Simulation summary

1. alpha-Al2O3 (R-3c), interstitial Mo, charge +1, spin 1/2, about Ci symmetry, nucleus: Al with 6 O at 1.84 to 1.98 Å, 3.69 Å from the atom with the most spin, mean of 2 alike: PBEsol on HSE06 geometries (remark: the sign means little, as η is near 1) ²⁷Al nuclear quadrupole coupling constant (NQCC) 2.74 MHz
2. AlN, Si_Al-Zr_Al pair, charge 0, spin 1, about C1 symmetry, nucleus: Al with 4 N at 1.87 to 1.92 Å, 2.88 Å from the atom with the most spin: r2SCAN on HSE06 geometries ²⁷Al nuclear quadrupole coupling constant (NQCC) -2.09 MHz, atomic spin population (Voronoi partitioning) 0.052 electrons